First-principles data

Within r2SCAN+rVV10, a neutral zirconium monovacancy in Ga2ZrCl6 (P2_1/c) (Zr-rich limit) is found to have an E_f of 3.85 eV. Ca3GaGe3 (Imm2) was studied in r²SCAN, where its formation enthalpy equals -0.67 eV atom⁻¹. Within r2SCAN+U (on a learned potential's structures, which DFT didn't relax again where its forces were small, with any size correction from that potential's own relaxations), V4O7 (P-1) is found to have a 3D percolation barrier for interstitial H migration of 1.385 eV. Within r2SCAN+rVV10, the (11-2) surface of AgCd2InS4 (Cm) is found to have a surface energy σ of 0.58 J m⁻². Co8PdGe8Te7 (P1) was studied in HSE, where its calculated VBM–CBM gap equals 0.50 eV. La2NiP (Cmcm) was studied in r²SCAN, where its atomic volume equals 26.4 A^3/atom. Within r2SCAN+rVV10, KMg5Pt2 (Immm) is found to have an atomic volume of 23.6 A^3/atom. Within r²SCAN, VNi15Ge4 (P4/mmm) is found to have an atomic volume of 11.0 A^3/atom.